Calculated properties

Calculations on cubic ordered RbMg0.5Hg0.5F3 (#225) with DFT-LDA (remark: doubtful) yield a hole mass (harmonic mean over directions) of 3.869 m_e. Calculations on trigonal Ge3SSe2Te3 (#156) with PET-OMat-S (machine-learned potential) (remark: doubtful: it includes the strain energy of another functional's geometry) yield an energy of formation of 0.00 eV/atom. Calculations on orthorhombic Ba3SiBr2 (#71) with r2SCAN meta-GGA yield a density of 4.210 g/cm³, a mean distance to the nearest neighbour of 3.304 Å, a lattice constant a of 4.856 Å, a lattice constant b of 6.702 Å, a lattice constant c of 14.54 Å and a mean distance from the Br site to its 6 nearest neighbours of 3.473 Å. With rSCAN, we obtain for HfZrSiP (P-6m2) (remark: doubtful: it includes the strain energy of another functional's geometry) an energy of formation of -1.07 eV/atom.